Simulation summary

r²SCAN predicts that a random alloy of ScSi0.233Ga0.767 (Cmcm) has a mixing energy of -2.5 meV/atom, an interaction parameter of -0.028 eV per shared site, a net spin moment of 0.03 μB/atom, a density of 4.47 g/cm³ and a volume above Vegard's law of 0.1 %.